Computed values

Within GAM, CdHgZn2Te3Se in Pm is found to have a G_Hill of 15.39 GPa, a Hill Young's modulus EH of 39.86 GPa, a highest phonon frequency at q = 0 for the cell used in the calculation of 161.2 cm^-1, an enthalpy of mixing ΔH_mix from the Pm end members CdHgZn2Te4 and CdHgZn2Se4 of -4.016 meV per atom, a Poisson's ratio νH in the Hill approximation of 0.295 and a longitudinal wave speed cL in a polycrystal of 3.067 km s⁻¹.
Within MACE-MPA-0 (machine-learned potential), ordered Sc2Hf0.5Ti0.5NbGe2 in I-42m, tetragonal is found to have a G_Hill of 49.05 GPa, a Hill Young's modulus EH of 127.1 GPa, a highest phonon frequency at q = 0 for the cell used in the calculation of 229.6 cm^-1, an enthalpy of mixing ΔH_mix from the P-4m2 end members Sc2TiNbGe2 and Sc2HfNbGe2 of 8.608 meV per atom, a Poisson's ratio νH in the Hill approximation of 0.296 and a longitudinal wave speed cL in a polycrystal of 5.146 km s⁻¹.
Pd10InHgSe2 in I4/mmm, tetragonal was studied in PET-MAD-S 1.6 (machine-learned potential), where its G_Hill equals 38.81 GPa, its Hill Young's modulus EH equals 106.0 GPa, its highest phonon frequency at q = 0 for the cell used in the calculation equals 217.2 cm^-1, its enthalpy of mixing ΔH_mix from the P4/mmm end members Pd5InSe and Pd5HgSe equals -3.907 meV per atom, its Poisson's ratio νH in the Hill approximation equals 0.366 and its longitudinal wave speed cL in a polycrystal equals 4.086 km s⁻¹.
Within PET-OMAD-S (machine-learned potential), Pt5Ag in Cmmm, orthorhombic is found to have a G_Hill of 59.74 GPa, a Hill Young's modulus EH of 165.2 GPa, a Poisson's ratio νH in the Hill approximation of 0.382, a longitudinal wave speed cL in a polycrystal of 3.982 km s⁻¹, a S-wave velocity of the polycrystalline material of 1.739 km s⁻¹ and a ΘD (elastic) of 236.1 K.
LaAu2In in P63/mmc was studied in MACE-MPA-0 (machine-learned potential), where its G_Hill equals 26.67 GPa, its Hill Young's modulus EH equals 71.31 GPa, its single-crystal elastic constant C11 equals 106.1 GPa, its single-crystal elastic constant C12 equals 63.79 GPa, its single-crystal elastic constant C13 equals 52.68 GPa and its single-crystal elastic constant C33 equals 105.9 GPa.
Within SevenNet-l3i5 (machine-learned potential), LaGe3 in R-3m, rhombohedral is found to have a G_Hill of 18.82 GPa, a Hill Young's modulus EH of 50.93 GPa, a single-crystal elastic constant C11 of 101.8 GPa, a single-crystal elastic constant C12 of 57.92 GPa, a single-crystal elastic constant C13 of 39.15 GPa and a single-crystal elastic constant C33 of 65.36 GPa.
Y4SiAs2Se in I-4m2, tetragonal was studied in MACE-MPA-0 (machine-learned potential), where its G_Hill equals 46.79 GPa, its Hill Young's modulus EH equals 115.2 GPa, its single-crystal elastic constant C11 equals 166.2 GPa, its single-crystal elastic constant C12 equals 24.24 GPa, its single-crystal elastic constant C13 equals 23.36 GPa and its single-crystal elastic constant C33 equals 167.4 GPa.
Hf2NiAg3 in P4mm, tetragonal was studied in PET-OMat-S (machine-learned potential), where its G_Hill equals 40.95 GPa, its Hill Young's modulus EH equals 110.9 GPa, its single-crystal elastic constant C11 equals 149.7 GPa, its single-crystal elastic constant C12 equals 129.4 GPa, its single-crystal elastic constant C13 equals 97.81 GPa and its single-crystal elastic constant C33 equals 196.9 GPa.
Ag4PtCu3 in C2/m was studied in EAM (force field), where its G_Hill equals 42.35 GPa, its Hill Young's modulus EH equals 114.9 GPa, its highest phonon frequency at q = 0 for the cell used in the calculation equals 226.3 cm^-1, its enthalpy of mixing ΔH_mix from the R-3m end members Pt5Cu3 and Ag5Cu3 equals 125.3 meV per atom, its Poisson's ratio νH in the Hill approximation equals 0.357 and its longitudinal wave speed cL in a polycrystal equals 4.088 km s⁻¹.
Within rVV10, Bi4Sb2Se4Te5 in Cm, monoclinic is found to have a G_Hill of 18.90 GPa, a Hill Young's modulus EH of 47.74 GPa and a Poisson's ratio νH in the Hill approximation of 0.263.
Within PBEsol, Ga3AlN3P in R3m, rhombohedral is found to have a G_Hill of 81.79 GPa, a Hill Young's modulus EH of 207.4 GPa, a single-crystal elastic constant C11 of 280.5 GPa, a single-crystal elastic constant C12 of 95.80 GPa and a single-crystal elastic constant C13 of 73.29 GPa.
Within PET-OMAD-S (machine-learned potential), BaPt2Cu3 in P6/mmm is found to have a G_Hill of 41.54 GPa, a Hill Young's modulus EH of 110.5 GPa, a single-crystal elastic constant C11 of 135.9 GPa, a single-crystal elastic constant C12 of 76.78 GPa, a single-crystal elastic constant C13 of 91.30 GPa and a single-crystal elastic constant C33 of 213.3 GPa.
Sc2CF2 in P-3m1, trigonal was studied in rVV10, where its G_Hill equals 59.04 GPa, its Hill Young's modulus EH equals 142.6 GPa, its single-crystal elastic constant C11 equals 255.6 GPa, its single-crystal elastic constant C12 equals 73.17 GPa and its single-crystal elastic constant C13 equals 56.82 GPa.
ordered Mg0.25Zn0.75S0.25Te0.75 in Amm2, orthorhombic was studied in PET-MAD-S 1.6 (machine-learned potential), where its G_Hill equals 20.93 GPa, its Hill Young's modulus EH equals 54.65 GPa, its Poisson's ratio νH in the Hill approximation equals 0.305, its longitudinal wave speed cL in a polycrystal equals 3.932 km s⁻¹, its S-wave velocity of the polycrystalline material equals 2.081 km s⁻¹ and its ΘD (elastic) equals 230.1 K.
Hf10Ga6N in P-31m was studied in MACE-MPA-0 (machine-learned potential), where its G_Hill equals 76.62 GPa, its Hill Young's modulus EH equals 190.0 GPa, its single-crystal elastic constant C11 equals 238.3 GPa, its single-crystal elastic constant C12 equals 84.81 GPa, its single-crystal elastic constant C13 equals 63.82 GPa and its single-crystal elastic constant C33 equals 202.2 GPa.
Within PET-OMAD-S (machine-learned potential), IrAl2 in P-62m, hexagonal is found to have a G_Hill of 77.02 GPa, a Hill Young's modulus EH of 201.3 GPa, a single-crystal elastic constant C11 of 297.4 GPa, a single-crystal elastic constant C12 of 164.5 GPa, a single-crystal elastic constant C13 of 89.36 GPa and a single-crystal elastic constant C33 of 294.0 GPa.
Within PET-OMat-S (machine-learned potential), ordered LaSe0.25S0.75 in Pm-3m, cubic is found to have a G_Hill of 30.07 GPa, a Hill Young's modulus EH of 80.00 GPa, a highest phonon frequency at q = 0 for the cell used in the calculation of 234.3 cm^-1, an enthalpy of mixing ΔH_mix from the Fm-3m end members LaS and LaSe of 15.11 meV per atom, a Poisson's ratio νH in the Hill approximation of 0.330 and a longitudinal wave speed cL in a polycrystal of 4.523 km s⁻¹.
Within PBEsol, Cs2SrZn2S4 in C2/m, monoclinic is found to have a G_Hill of 17.70 GPa, a Hill Young's modulus EH of 43.93 GPa, a Poisson's ratio νH in the Hill approximation of 0.241, a longitudinal wave speed cL in a polycrystal of 3.521 km s⁻¹ and a S-wave velocity of the polycrystalline material of 2.057 km s⁻¹.
Within EAM (force field), Ti5Co6Ni in Immm, orthorhombic (remark: doubtful: it relaxed to a cell whose proportions differ from the given one's by over 8%) is found to have a G_Hill of 41.12 GPa, a Hill Young's modulus EH of 112.5 GPa, a Poisson's ratio νH in the Hill approximation of 0.368, a longitudinal wave speed cL in a polycrystal of 5.468 km s⁻¹, a S-wave velocity of the polycrystalline material of 2.496 km s⁻¹ and a ΘD (elastic) of 350.4 K.
Mg2ZnCd3Se4Te2 in Cm, monoclinic was studied in MACE-MPA-0 (machine-learned potential), where its G_Hill equals 16.03 GPa, its Hill Young's modulus EH equals 42.60 GPa, its highest phonon frequency at q = 0 for the cell used in the calculation equals 274.1 cm^-1, its enthalpy of mixing ΔH_mix from the Cmc21 end members MgZn2Se2Te and MgCd2Se2Te equals -2.209 meV per atom, its Poisson's ratio νH in the Hill approximation equals 0.329 and its longitudinal wave speed cL in a polycrystal equals 3.657 km s⁻¹.
Within SevenNet-0 (machine-learned potential), La5NS4 in R-3m, rhombohedral is found to have a G_Hill of 29.59 GPa, a Hill Young's modulus EH of 79.71 GPa, a single-crystal elastic constant C11 of 117.0 GPa, a single-crystal elastic constant C12 of 69.04 GPa, a single-crystal elastic constant C13 of 72.27 GPa and a single-crystal elastic constant C33 of 119.0 GPa.
Ag2Ge4As3P3 in P1 was studied in SevenNet-0 (machine-learned potential), where its G_Hill equals 12.25 GPa, its Hill Young's modulus EH equals 33.90 GPa, its highest phonon frequency at q = 0 for the cell used in the calculation equals 325.2 cm^-1, its enthalpy of mixing ΔH_mix from the Cc end members AgGe2P3 and AgGe2As3 equals -10.76 meV per atom, its Poisson's ratio νH in the Hill approximation equals 0.384 and its longitudinal wave speed cL in a polycrystal equals 3.602 km s⁻¹.
Within PBEsol, ordered Ba0.5Sr0.25Ca0.25O in P4/mmm, tetragonal is found to have a G_Hill of 47.37 GPa, a Hill Young's modulus EH of 120.3 GPa, a highest phonon frequency at q = 0 for the cell used in the calculation of 311.6 cm^-1, a Poisson's ratio νH in the Hill approximation of 0.270, a longitudinal wave speed cL in a polycrystal of 5.327 km s⁻¹ and a S-wave velocity of the polycrystalline material of 2.992 km s⁻¹.
Ni15In4Sn in P4/mmm was studied in r2SCAN (remark: doubtful), where its G_Hill equals 77.74 GPa, its Hill Young's modulus EH equals 203.2 GPa, its single-crystal elastic constant C11 equals 237.5 GPa, its single-crystal elastic constant C12 equals 144.9 GPa, its single-crystal elastic constant C13 equals 144.1 GPa and its single-crystal elastic constant C33 equals 236.0 GPa.
Within MACE-MPA-0 (machine-learned potential), Cu2InSb in Pmc21, orthorhombic is found to have a G_Hill of 15.34 GPa, a Hill Young's modulus EH of 42.86 GPa, a highest phonon frequency at q = 0 for the cell used in the calculation of 164.8 cm^-1, a Poisson's ratio νH in the Hill approximation of 0.397, a longitudinal wave speed cL in a polycrystal of 3.348 km s⁻¹ and a S-wave velocity of the polycrystalline material of 1.384 km s⁻¹.
Sr4AgAu3Bi4 in P-43m, cubic was studied in SevenNet-l3i5 (machine-learned potential), where its G_Hill equals 4.36 GPa, its Hill Young's modulus EH equals 12.67 GPa, its highest phonon frequency at q = 0 for the cell used in the calculation equals 115.6 cm^-1, its enthalpy of mixing ΔH_mix from the F-43m end members SrAuBi and SrAgBi equals -7.810 meV per atom, its Poisson's ratio νH in the Hill approximation equals 0.453 and its longitudinal wave speed cL in a polycrystal equals 2.464 km s⁻¹.
Within PET-OMAD-S (machine-learned potential), Y3PbGeSi2 in P-1, triclinic is found to have a G_Hill of 30.61 GPa, a Hill Young's modulus EH of 80.76 GPa, a highest phonon frequency at q = 0 for the cell used in the calculation of 401.1 cm^-1, a Poisson's ratio νH in the Hill approximation of 0.319, a longitudinal wave speed cL in a polycrystal of 4.242 km s⁻¹ and a S-wave velocity of the polycrystalline material of 2.186 km s⁻¹.
Ba3Ca3As4P2 in R32, rhombohedral was studied in HSE06, where its G_Hill equals 26.29 GPa, its Hill Young's modulus EH equals 65.55 GPa, its enthalpy of mixing ΔH_mix from the P-6m2 end members BaCaAs2 and BaCaP2 equals 8.101 meV per atom, its Poisson's ratio νH in the Hill approximation equals 0.247, its longitudinal wave speed cL in a polycrystal equals 4.403 km s⁻¹ and its S-wave velocity of the polycrystalline material equals 2.553 km s⁻¹.
Within PBEsol, Pt4Ag2Se5S in Cm is found to have a G_Hill of 22.79 GPa, a Hill Young's modulus EH of 61.47 GPa, a highest phonon frequency at q = 0 for the cell used in the calculation of 338.3 cm^-1, an enthalpy of mixing ΔH_mix from the P-3m1 end members Pt2AgSe3 and Pt2AgS3 of 2.918 meV per atom, a Poisson's ratio νH in the Hill approximation of 0.348 and a longitudinal wave speed cL in a polycrystal of 3.124 km s⁻¹.
Within PET-OMat-S (machine-learned potential), Ni8Cu2Au in C2/m, monoclinic is found to have a G_Hill of 68.26 GPa, a Hill Young's modulus EH of 182.2 GPa, a highest phonon frequency at q = 0 for the cell used in the calculation of 264.9 cm^-1, an enthalpy of mixing ΔH_mix from the C2/m end members Ni8Cu3 and Ni8Au3 of -0.294 meV per atom, a Poisson's ratio νH in the Hill approximation of 0.335 and a longitudinal wave speed cL in a polycrystal of 5.159 km s⁻¹.
Within SevenNet-0 (machine-learned potential), Sr4CaCdAl14 in I-42m, tetragonal is found to have a G_Hill of 14.81 GPa, a Hill Young's modulus EH of 40.10 GPa, a highest phonon frequency at q = 0 for the cell used in the calculation of 315.4 cm^-1, an enthalpy of mixing ΔH_mix from the P-4m2 end members Sr2CaAl7 and Sr2CdAl7 of 0.053 meV per atom, a Poisson's ratio νH in the Hill approximation of 0.354 and a longitudinal wave speed cL in a polycrystal of 4.617 km s⁻¹.
MgBeHg6S8 in F-43m, cubic was studied in PET-OMAD-S (machine-learned potential), where its G_Hill equals 17.67 GPa, its Hill Young's modulus EH equals 48.30 GPa, its highest phonon frequency at q = 0 for the cell used in the calculation equals 423.5 cm^-1, its enthalpy of mixing ΔH_mix from the P-43m end members BeHg3S4 and MgHg3S4 equals 16.04 meV per atom, its Poisson's ratio νH in the Hill approximation equals 0.367 and its longitudinal wave speed cL in a polycrystal equals 3.548 km s⁻¹.